Calculated properties

Vacancy-mediated Ag diffusion in orthorhombic molybdenum carbide (Mo2C) (Pbcn) (replacing molybdenum, paired with a molybdenum vacancy, with a < c < b) was studied in r2SCAN, where its Bader charge on Ag in the most stable configuration equals 0.15 e, its μ(Ag) in the lowest-energy state equals 0 μB, its relaxation volume Ω_rel of the lowest-energy state equals -2.5 Å3, its shortest Ag–C interatomic distance in the most stable configuration equals 2.22 angstrom and its shortest Ag–Mo interatomic distance in the most stable configuration equals 2.79 angstrom.
Within r2SCAN, interstitial Ag in amorphous HfSiO4 (net charge -1, mean of per-cell minimum-energy sites) (remark: a learned potential made the glass) is found to have a q_Bader(Ag) of -0.18 e and a total spin moment of the cell of 0.0 μB.